With PBE, we obtain for orthorhombic Cu1 F8 Sb1 in Cmme a volume of 17.3 Å³ per atom.